Formula	Space group	Case	observed	Method	Result
lithium magnesium titanium boride LiMg₃Ti₂B₁₂	P6mm, hexagonal	compare: mixture	-	LDA	volume in the local-density approximation 8.74 Å³/atom; E_form calculated within the LDA -0.447 eV/atom
dipotassium ferrate	Pnma, orthorhombic	compare: mixture	formation enthalpy = -1027 kJ/mol	LDA	volume in the local-density approximation 14.80 Å³/atom; E_form calculated within the LDA -1.666 eV/atom; largest magnetic moment on any atom from DFT-LDA 1.13 Bohr magnetons